Simulation summary

formula & space group & system & theory & remark & result \\
\hline
rhombohedral Al$_3$InP$_3$Sb & R3m & - & PET-OMAD-S (machine-learned potential) & without LO-TO splitting & highest phonon wavenumber at q = 0 (without LO–TO splitting) 428 1/cm \\
rhombohedral Cu$_3$Li & R$\bar{3}$m & - & PBEsol & - & bulk modulus B$_0$ 111 GPa \\
orthorhombic LaZn$_4$ & Cmcm & (110) surface plane, 21.3 Å film & HISS & - & theoretical energy band gap 0.00 eV \\
orthorhombic Ga$_4$IrNi$_3$Y$_2$ & C222 & Cu$_\text{Ni}$ (4-fold site), 1 in 9 & HSE06 & - & density of states within about 0.4 eV of the Fermi energy 0.461 states/eV per atom \\
NbVNi12In2 & I4/mmm & - & MACE-MPA-0 (machine-learned potential) & - & bulk modulus B$_0$ 175 GPa \\
rhombohedral GeH$_3$In$_3$Sn$_2$Sr$_3$ & R3 & - & PBEsol & - & hole effective mass (harmonic mean over directions) 0.140 m₀; modulus of rigidity (Hill average) 29.30 GPa; Young's modulus (Voigt–Reuss–Hill average) 71.32 GPa; highest Gamma-point phonon wavenumber of the calculated cell 1098 1/cm; mixing energy relative to SrInGeH and SrInSnH in the P3m1 structure 1.322 meV/atom; Poisson's ratio ν$_H$ in the Hill approximation 0.217 \\
tetragonal OPtTi$_3$ & I4/mcm & Zr$_\text{Ti}$ (15-fold site), 16.7% Zr & r2SCAN & - & a-axis length 5.837 Å; mean dopant–neighbour distance over the 2 closest atoms 2.201 Å; ΔV$_{atom}$/V$_{atom}$ 4.346 % \\
CeCuOS & P4/nmm & (100) surface, 7.7 Å film & PBEsol & - & surface formation energy 0.88 J m⁻² \\
triclinic As$_5$Ga$_6$In$_2$P$_3$ & P1 & - & HSE06 & - & theoretical maximum gap around the Fermi energy 1.351 eV; theoretical electronic gap between occupied and empty levels 1.351 eV \\
monoclinic Ag$_2$CdSe$_4$Sn & Pm & Sn$_\text{Cd}^{×}$, 32-atom cell, from the pure elements & MS-PBEl & doubtful: it includes the strain energy of another functional's geometry & formation energy E$_f$ 0.11 eV \\
Al$_5$Fe$_4$Ir & - & (110)-oriented film, about 8 Å thick, with Ga for the outermost Al & PBEsol & - & average nearest-neighbor distance 2.488 Å; geometric thickness (center to center of the outermost atoms) 6.662 Å; substituent–host nearest-neighbor distance in the film 2.467 Å \\
monoclinic La$_2$NbO$_8$Ta & C2 & - & HSE06 & - & theoretical maximum gap around the Fermi energy 5.423 eV; theoretical electronic gap between occupied and empty levels 5.423 eV \\
monoclinic S$_6$Se$_2$Sn$_3$V & P2/m & Pb$_\text{Sn}$ (site 2 of 3), 1 in 6 & HSE06+D3(BJ) & doubtful: it includes the strain energy of another functional's geometry & substitution energy 1.30 eV \\
Ta2Nb3V2N7 & P3m1 & Cl substituting for N (site 4 of 7), 14.3% Cl & LDA+U & - & theoretical electronic gap between occupied and empty levels 0.000 eV \\
cubic CaO$_6$Ra$_2$Se & Fm$\bar{3}$m & V$_\text{O}^{×}$, 40-atom cell & HSE06 & - & theoretical maximum gap around the Fermi energy 2.434 eV; theoretical electronic gap between occupied and empty levels 2.434 eV \\
tetragonal Al$_4$Ru$_5$Ta & P4/mmm & - & r2SCAN & - & density of states within about 0.4 eV of the Fermi energy 0.509 states/eV per atom \\
tetragonal PtSb$_5$Ti$_{10}$ & I422 & V$_\text{Ti}^{×}$ (6-fold site), 32-atom cell & PBEsol & - & density of states within about 0.4 eV of the Fermi energy 1.018 states/eV per atom \\
CsRb2BiF6 & R3 & neutral F vacancy (site 1 of 2), 40-atom cell, from the pure elements & PBEsol & - & formation energy E$_f$ 5.10 eV \\
tetragonal CoNi$_5$Pd & I4mm & Pd$_\text{Ni}^{×}$ (site 5 of 5), 35-atom cell & PBEsol & - & density of states within about 0.4 eV of the Fermi energy 1.392 states/eV per atom; spin polarization P close to the Fermi level -61.75 %; total magnetic moment per cell 25.25 μ_B; largest local magnetic moment (spin contribution) 1.727 μ_B \\
Fr2NiHF3 & Fmm2 & - & HSE06 & doubtful & hole effective mass (harmonic mean over directions) 7.332 m₀ \\
cubic GaMg$_6$O$_8$ & Fm$\bar{3}$m & V$_\text{Mg}^{×}$, 30-atom cell & vdW-DF-C09 & - & density of states within about 0.4 eV of the Fermi energy 0.743 states/eV per atom \\
Pt2Ag & P21/m & (100) surface, 8.1 Å film & HISS+SOC & - & theoretical energy band gap 0.00 eV \\
Zr3TiN4 & I4/mmm & (100) surface, 4.5 Å film & PBEsol & - & E$_{vac}$ − E$_F$ 2.54 eV \\
cubic Ag$_5$Y & F$\bar{4}$3m & V$_\text{Y}^{×}$, 24-atom cell & HSE06 & - & density of states within about 0.4 eV of the Fermi energy 0.412 states/eV per atom \\